PtIrFe2 (P4/mmm, No. 123)
functional: r2SCAN meta-GGA
electric field gradient V_zz at Fe: 0.03 ×10²¹ V/m²
electric field gradient V_zz at Ir: 5.88 ×10²¹ V/m²
EFG asymmetry parameter η at the Ir site: 0.00
magnitude of the Ir quadrupole coupling constant: 116 MHz
highest pure quadrupole resonance frequency of iridium: 58.0 MHz
electric field gradient V_zz at Pt: 7.29 ×10²¹ V/m²

CuCaSrO3 (C2/m, No. 12)
functional: r2SCAN shifted to the HSE06 gap
Abbe number: 11

A15 GaV3
functional: PBE0
formation energy from the elements: -0.49 eV per atom

SnAu2BaSe3S (P1, No. 1)
functional: HSE06+SOC
600 K undoped thermopower along the axis of second-highest σ: -524 uV/K
intrinsic thermopower along the third most conductive direction at 600 K: -112 uV/K

Sc3PtC (Pm-3m)
functional: r2SCAN meta-GGA
electric field gradient V_zz at Sc: -12.4 ×10²¹ V/m²
EFG asymmetry parameter η at the Sc site: 0.00
magnitude of the Sc quadrupole coupling constant: 65.8 MHz
highest pure quadrupole resonance frequency of scandium: 14.1 MHz
electric field gradient V_zz at Pt: -0.39 ×10²¹ V/m²
EFG asymmetry parameter η at the Pt site: 0.00

film of MgEr on GaN(0001)
functional: r2SCAN meta-GGA
interfacial energy: -1.59 J/m²

IrNi2Zr5 (I4/mcm, No. 140), 193Ir Mössbauer resonance
functional: r2SCAN meta-GGA
QS(Ir): -1.17 mm/s
electric field gradient V_zz at Ir: -7.58 ×10²¹ V/m²
EFG asymmetry parameter η at the Ir site: 0.00

Al2AuTi2 (P4/mbm, No. 127), 197Au Mössbauer resonance
functional: r2SCAN meta-GGA
QS(Au): 0.00 mm/s
electric field gradient V_zz at Au: -0.04 ×10²¹ V/m²
EFG asymmetry parameter η at the Au site: 0.00

Pd14VSc (P4/mmm, No. 123)
functional: r2SCAN+SOC
orbital magnetic moment of scandium with spins along c: -0.003 Bohr magnetons
Sc orbital moment for magnetization along [110]: -0.001 Bohr magnetons
V orbital moment for magnetization along [110]: 0.013 Bohr magnetons

AlCaSr (C2/m, No. 12)
functional: r2SCAN meta-GGA
N(E_F): 0.56 per eV per atom
band-structure Sommerfeld coefficient γ_band: 3.99 mJ/(mol K²)

amorphous Ti–O (33.3 at.% Ti and 66.7 at.% O), C_O, mean of the individual site values
functional: HSE06 hybrid DFT
remark: this method failed its lab check; a learned potential made the glass
trap level E_t − E_v (2+/+): 3.53 eV
trap depth E_c − E_t (2+/+): 0.71 eV

LaSeF (P63/mmc)
functional: r2SCAN+SOC
intrinsic S at 900 K: -390 uV/K

cubic diamond (C), As_C–Ge_C complex
functional: HSE06 hybrid DFT
association energy (Fermi level at the valence band maximum, positive = bound): -2.15 eV
association energy (Fermi level in the middle of the gap, positive = bound): -2.15 eV
association energy (neutral defects, positive = bound): -1.85 eV

LaMnCuSi2 (I-4m2)
functional: r2SCAN+SOC
orbital magnetic moment of manganese with spins along c: 0.005 Bohr magnetons
orbital moment μ_L of Mn for spins parallel to the a axis: 0.008 Bohr magnetons

AgIrCa2C (P4/mmm, No. 123), 193Ir Mössbauer resonance
functional: r2SCAN meta-GGA
QS(Ir): -13.79 mm/s
electric field gradient V_zz at Ir: -89.4 ×10²¹ V/m²
EFG asymmetry parameter η at the Ir site: 0.00

Au2Ag3Ca4 (P-3m1, No. 164)
functional: r2SCAN meta-GGA
electric field gradient V_zz at Au: -13.8 ×10²¹ V/m²
EFG asymmetry parameter η at the Au site: 0.00
magnitude of the Au quadrupole coupling constant: 182 MHz
highest pure quadrupole resonance frequency of gold: 91.2 MHz

ScGeO (P4/nmm, No. 129)
functional: r2SCAN meta-GGA
visible light transmittance of a 10 nm film: 33 %

FeCaCl6 (C2/c, No. 15)
functional: r2SCAN+U+rVV10
volume: 25.2 Å³/atom

Al4Ni15Mn (P4/mmm, No. 123)
functional: r2SCAN+SOC
magnetic anisotropy constant K: -0.12 MJ/m³
magnetocrystalline energy: -0.028 meV per magnetic atom

Rh4HoB4 (P42/nmc, No. 137)
functional: r2SCAN meta-GGA
Re ε_r at 633 nm wavelength: -0.39

SrAuGe (P-6m2)
functional: r2SCAN meta-GGA
magnitude of the Au quadrupole coupling constant: 496 MHz
highest pure quadrupole resonance frequency of gold: 248 MHz

calcite-type InBO3 (R-3c, No. 167), B_i, optimal growth conditions for forming the defect
functional: r2SCAN with HSE06 band edges
remark: further charges may be stable
ΔE_f(q = +3) with the Fermi energy at the VBM: -4.50 eV
ΔE_f(q = +2) with the Fermi energy at the VBM: -1.72 eV
ΔE_f(q = +1) with the Fermi energy at the VBM: 0.65 eV
ΔE_f(q = -1) with the Fermi energy at the VBM: 10.36 eV

Co6FeTi (P4/mmm, No. 123)
functional: r2SCAN+SOC
magnetic anisotropy constant K: 0.12 MJ/m³
magnetocrystalline energy: 0.0097 meV per magnetic atom
anisotropy field: 0.21 T
dimensionless magnetic hardness (κ): 0.27
theoretical maximum energy product: 205 kJ/m³

TaBa5N4F2 (Amm2, No. 38)
functional: r2SCAN shifted to the HSE06 gap
index of refraction for a-polarized light (589 nm): 2.28
refractive index for 589 nm light polarised parallel to the b-axis: 2.32
index of refraction along c at a wavelength of 589 nm: 1.92